Computed values

Q: What does rev-vdW-DF2 give for solid Bi(C3H5O)3 (C3H5O has SMILES C=CC[O-]) (molecules joined by long bonds, space group P-1, 8 formula units per primitive cell, an ordered model of a disordered crystal) (remark: this method missed its lab check on differences between like compounds; this functional's sublimation energies depend on the pseudopotentials)?
A: The static sublimation energy (no vibrations) is 166.0 kJ/mol, the sublimation enthalpy at 298 K (estimated as the static energy minus 2RT) is 161.1 kJ/mol, the energy to separate the crystal into unrelaxed molecules is 246.1 kJ/mol and the energy change of a free molecule on relaxing from its shape in the crystal is -80.1 kJ/mol.

Task: estimate the r2SCAN-D4//rev-vdW-DF2 result for solid Al(C9H15O2)3 (C9H15O2 has SMILES CCCCC(C(C)=O)=C(C)[O-]) (molecular crystal, SG P$\bar{1}$, 2 f.u./primitive cell, hypothetical packing modeled on the Co analog) (remark: the same calculation in rev-vdW-DF2 missed its lab check on differences between like compounds).
Answer: static sublimation energy (no vibrations) 179.8 kJ/mol, sublimation enthalpy at 298 K (estimated as the static energy minus 2RT) 174.8 kJ/mol and D4 dispersion part of the static sublimation energy 112.2 kJ/mol

Q: What does r2SCAN+rVV10//rev-vdW-DF2 give for solid Mo(C11H19N2)2(NtBu)Cl2 (C11H19N2 has SMILES CC(C)(C)c1cc(C(C)(C)C)[n-]n1) (P21/c molecular crystal, primitive cell of 4 formula units, disorder represented by an ordered model) (remark: the same calculation in rev-vdW-DF2 missed its lab check on differences between like compounds)?
A: The static sublimation energy (no vibrations) is 173.2 kJ/mol and the sublimation enthalpy at 298 K (estimated as the static energy minus 2RT) is 168.2 kJ/mol.

Task: estimate the PBE0-D4//rev-vdW-DF2 result for solid Yb(C12H26N5)(C5H5)2 (C12H26N5 has SMILES CC(C)N=C(N=C(N(C)C)N(C)C)[N-]C(C)C) (molecular crystal, sp. gr. P$\bar{1}$, Z(primitive) = 2) (remark: the same calculation in rev-vdW-DF2 missed its lab check on differences between like compounds).
Answer: static sublimation energy (no vibrations) 122.1 kJ/mol, sublimation enthalpy at 298 K (estimated as the static energy minus 2RT) 117.1 kJ/mol and D4 dispersion part of the static sublimation energy 142.6 kJ/mol

Q: What does r2SCAN-D4//rev-vdW-DF2 give for solid Ca(C12H26O6)(hfac)2 (C12H26O6 has SMILES COCCOCCOCCOCCOCCOC) (molecular crystal, space group C2/c, 4 formula units per primitive cell, hypothetical packing copied from the Ba analogue) (remark: the same calculation in rev-vdW-DF2 missed its lab check on differences between like compounds)?
A: The static sublimation energy (no vibrations) is 130.1 kJ/mol, the sublimation enthalpy at 298 K (estimated as the static energy minus 2RT) is 125.1 kJ/mol and the D4 dispersion part of the static sublimation energy is 91.3 kJ/mol.

Task: estimate the r2SCAN+rVV10//rev-vdW-DF2 result for solid Cu3(C9H24N3Si2)2(hmds) (C9H24N3Si2 has SMILES CN(C)C(=N[Si](C)(C)C)[N-][Si](C)(C)C) (molecular crystal, space group C2/c, 2 formula units per primitive cell) (remark: the same calculation in rev-vdW-DF2 missed its lab check on differences between like compounds).
Answer: static sublimation energy (no vibrations) 176.4 kJ/mol and sublimation enthalpy at 298 K 174.5 kJ/mol

Task: estimate the PBE0-D4//rev-vdW-DF2 result for the sublimation 1/2 Ga2(C4H11OSi)2(CH2SiMe3)4(s) → GaC12H33OSi3(g) (C4H11OSi has SMILES C[Si](C)(C)C[O-], CH2SiMe3 has SMILES C[Si](C)(C)[CH2-]) (molecular crystal, space group P-1, 2 formula units per primitive cell) (remark: the same calculation in rev-vdW-DF2 missed its lab check on differences between like compounds).
Answer: static sublimation energy (no vibrations) 171.2 kJ/mol and sublimation enthalpy at 298 K 166.1 kJ/mol

Q: What does r2SCAN-D4//rev-vdW-DF2 give for solid In2(C8H5F3NO)2(OtBu)4 (C8H5F3NO has SMILES [O-]C(=Cc1ccccn1)C(F)(F)F) (molecular crystal, SG P21/c, 4 f.u./primitive cell, hypothetical packing modeled on the Al analog) (remark: the same calculation in rev-vdW-DF2 missed its lab check on differences between like compounds)?
A: The static sublimation energy (no vibrations) is 151.4 kJ/mol, the sublimation enthalpy at 298 K (estimated as the static energy minus 2RT) is 146.5 kJ/mol and the D4 dispersion part of the static sublimation energy is 105.8 kJ/mol.

Q: What does rev-vdW-DF2 give for solid Dy(C17H29)2(BH4) (C17H29 has SMILES CC(C)(C)c1cc(C(C)(C)C)[c-](C(C)(C)C)c1) (molecular crystal, sp. gr. C2/c, Z(primitive) = 2) (remark: this method missed its lab check on differences between like compounds; this functional's sublimation energies depend on the pseudopotentials)?
A: The static sublimation energy (no vibrations) is 166.9 kJ/mol, the sublimation enthalpy at 298 K (estimated as the static energy minus 2RT) is 161.9 kJ/mol, the energy to separate the crystal into unrelaxed molecules is 173.9 kJ/mol and the energy change of a free molecule on relaxing from its shape in the crystal is -7.0 kJ/mol.

Q: What does r2SCAN+rVV10//rev-vdW-DF2 give for solid Hf(C7H13N2)2(NEt2)2 (C7H13N2 has SMILES CN=C(C)C=C(C)[N-]C) (molecular crystal, SG P21/c, 4 f.u./primitive cell, hypothetical packing modeled on the Zr analog) (remark: the same calculation in rev-vdW-DF2 missed its lab check on differences between like compounds)?
A: The static sublimation energy (no vibrations) is 154.5 kJ/mol and the sublimation enthalpy at 298 K (estimated as the static energy minus 2RT) is 149.5 kJ/mol.

Task: estimate the rev-vdW-DF2 result for solid Mn(C5H4I)(CO)3 (C5H4I has SMILES Ic1cc[cH-]c1) (crystal of discrete molecules, P212121, 4 f.u. per primitive cell) (remark: this method missed its lab check on differences between like compounds; this functional's sublimation energies depend on the pseudopotentials).
Answer: static sublimation energy (no vibrations) 93.7 kJ/mol, sublimation enthalpy at 298 K 88.5 kJ/mol, energy to separate the crystal into unrelaxed molecules 97.3 kJ/mol and energy change of a free molecule on relaxing from its shape in the crystal -3.7 kJ/mol

Q: What does PBE0-D4//rev-vdW-DF2 give for solid Os(C11H17)(C7H5F6) (C11H17 has SMILES CCc1c(C)c(C)[c-](C)c1C, C7H5F6 has SMILES C=C(C=C([CH2-])C(F)(F)F)C(F)(F)F) (molecular crystal, P21, Z = 2 (primitive cell), model packing from the Ru analogue, not an observed structure) (remark: the same calculation in rev-vdW-DF2 missed its lab check on differences between like compounds)?
A: The static sublimation energy (no vibrations) is 88.5 kJ/mol, the sublimation enthalpy at 298 K (estimated as the static energy minus 2RT) is 83.5 kJ/mol and the D4 dispersion part of the static sublimation energy is 110.0 kJ/mol.

Q: What does PBE0-D4//rev-vdW-DF2 give for solid Gd(C9H19N2)(C5Me5)2 (C9H19N2 has SMILES CCC(=NC(C)C)[N-]C(C)C) (molecular crystal, SG P21/c, 4 f.u./primitive cell, hypothetical packing modeled on the Y analog) (remark: the same calculation in rev-vdW-DF2 missed its lab check on differences between like compounds)?
A: The static sublimation energy (no vibrations) is 121.9 kJ/mol, the sublimation enthalpy at 298 K (estimated as the static energy minus 2RT) is 116.9 kJ/mol and the D4 dispersion part of the static sublimation energy is 145.0 kJ/mol.

Q: What does r2SCAN-D4//rev-vdW-DF2 give for solid Hg(SiMe3)2 (molecular crystal, space group Ccce, 4 formula units per primitive cell) (remark: the same calculation in rev-vdW-DF2 missed its lab check on differences between like compounds)?
A: The static sublimation energy (no vibrations) is 88.9 kJ/mol, the sublimation enthalpy at 298 K is 84.5 kJ/mol and the D4 dispersion part of the static sublimation energy is 51.4 kJ/mol.

Q: What does r2SCAN-D4//rev-vdW-DF2 give for solid Gd(C13H28N3)(C5H5)2 (C13H28N3 has SMILES CC(C)N=C([N-]C(C)C)N(C(C)C)C(C)C) (molecular crystal, SG P21/c, 4 f.u./primitive cell, hypothetical packing modeled on the Y analog) (remark: the same calculation in rev-vdW-DF2 missed its lab check on differences between like compounds)?
A: The static sublimation energy (no vibrations) is 123.9 kJ/mol, the sublimation enthalpy at 298 K (estimated as the static energy minus 2RT) is 118.9 kJ/mol and the D4 dispersion part of the static sublimation energy is 85.5 kJ/mol.

Task: estimate the r2SCAN-D4//rev-vdW-DF2 result for the sublimation 1/2 Cu2(C6H6F9O3P)4(O2CCF3)2(s) → CuC14F21H12O8P2(g) (C6H6F9O3P has SMILES FC(F)(F)COP(OCC(F)(F)F)OCC(F)(F)F) (P21/c molecular crystal, primitive cell of 2 formula units, disorder represented by an ordered model) (remark: the same calculation in rev-vdW-DF2 missed its lab check on differences between like compounds).
Answer: static sublimation energy (no vibrations) 178.3 kJ/mol and sublimation enthalpy at 298 K 173.2 kJ/mol